With PBEsol, we obtain for In$_{2}$TeS (Ima2, orthorhombic) (-1.2% biaxial strain in the (001) plane) a theoretical band gap of 0.0 eV. With HSE06, we obtain for AlB2 (P6/mmm) (-1% uniaxial strain along [1-100]) a density of states within about 0.2 eV of the Fermi level of 0.107 states/eV per atom, an energy relative to the unstrained cell of 1.523 meV/atom and a uniaxial stress, positive in tension of -5.645 GPa. Calculations on Hf$_{3}$Nb$_{3}$Ru$_{4}$Ir$_{2}$ (P4/mmm, tetragonal) (on the lattice of Hf3Zr3Ru4Ir2) with PBEsol+DMFT yield a largest lasting moment of a d shell in the paramagnet of 0.214 μB, a largest instantaneous moment of a d shell of 1.738 μB and a mass enhancement of the quasiparticles of 1.172. With PBEsol, we obtain for Ti$_{2}$Pt$_{3}$ (Cmcm, orthorhombic) a density of states within about 0.2 eV of the Fermi level of 0.648 states/eV per atom.